Simulation summary

Calculations on a (011)-oriented triclinic Cu13Ag7 surface (P1) with r2SCAN yield a specific surface energy of 1.20 J m⁻².
Calculations on a (31-3)-oriented η2-CuAl surface (C2/m) with r2SCAN yield a specific surface energy of 1.41 J m⁻².
With r²SCAN+rVV10, we obtain for the (100) surface of Cd2GeSiAs4 (I-4) a specific surface energy of 0.88 J m⁻².
With r2SCAN, we obtain for a (100)-oriented monoclinic Cd2Sn2As3N surface (C2) a specific surface energy of 0.62 J m⁻².
With r2SCAN, we obtain for a (001)-oriented monoclinic EuOsSi2 surface (P21/m) a specific surface energy of 1.31 J m⁻².
Calculations on a (101)-oriented chalcopyrite GaAlAs2 surface with r²SCAN+rVV10 yield a specific surface energy of 1.17 J m⁻².
With r²SCAN+rVV10, we obtain for a (101)-oriented defect chalcopyrite ZnGa2Te4 surface a specific surface energy of 0.50 J m⁻².
Calculations on the (103) surface of PrPd2As2 (I4/mmm) with r2SCAN yield a specific surface energy of 0.66 J m⁻².
With r2SCAN, we obtain for a (103)-oriented tetragonal ZrCuGe2 surface (P4/nmm) a specific surface energy of 1.53 J m⁻².
With r2SCAN, we obtain for a (001)-oriented orthorhombic AlOF surface (Pmmn) a specific surface energy of 0.05 J m⁻².
Calculations on a (10-1)-oriented monoclinic Ti3SnO8 surface (P2) with r2SCAN yield a specific surface energy of 1.36 J m⁻².
With r2SCAN, we obtain for a (331)-oriented Heusler ScCu2Al surface a specific surface energy of 1.66 J m⁻².